First-principles data

At the HSEsol level, tetragonal HfTa2Zn3 (P4/mmm) shows a cell volume per atom of 16.2 A^3/atom.
At the PET-OMat-S (machine-learned potential) level, Hf6PdGa2 (P-62m) shows a cell volume per atom of 20.0 A^3/atom.